We ran r²SCAN on the (001) surface of ZrMnRh2 in P4/mmm (ending in half a plane of Rh over ZrMn) and found that its scalar surface stress ½ Tr f (positive if tensile) is 0.0 N/m.

We ran HSE on an interstitial O atom neighboring B replacing Si in 4H-SiC in No. 186 (remark: B_Si–O_i can rearrange into a lower defect) and found that its acceptor ionization energy (-/0) is 1.01 eV and its charge-state transition level (-/0) under the CBM is 2.13 eV.